First-principles data

compound	case	theory	remark	passivation reaction energy (negative if exothermic) exchanging atoms with rhombohedral Sb and Si (Fermi level at mid-gap of Si) [eV]
Si dangling bond (backed by two O and one Si) with Sb in place of the Si near the interface of SiO2 on Si(110)	1.4 Å into the a-SiO2 from interface 1	HISS	one site in one model; not checked against measurements	1.32